Simulation summary

## substrate-free HfO₂ film with a thickness of 7 cation layers, cut parallel to the (100) plane of the polar Pca21 crystal, bare slab, polar direction along c
r2SCAN+rVV10 results
remark: not checked against measurements
separation of cation layers 1 and 2 (layer 1 outermost, mean of the two faces): 2.648 angstrom
separation of cation layers 2 and 3 (layer 1 outermost, mean of the two faces): 2.634 angstrom
separation of cation layers 3 and 4 (layer 1 outermost, mean of the two faces): 2.623 angstrom

## cubic gallium phosphide, P interstitial, charge 0, spin 1/2, about Cs symmetry, nucleus: Ga with 4 P at 2.33 to 2.41 Å, 2.78 Å from the atom with the most spin, mean of 2 alike
DFT-HSE06 results
remark: the isotropic part lacks core polarization
gallium-69 hyperfine parameter along the principal axis of weakest coupling: 6.86 MHz
⁶⁹Ga A-tensor eigenvalue of intermediate magnitude: 13.1 MHz
⁶⁹Ga A-tensor eigenvalue of largest magnitude: 18.5 MHz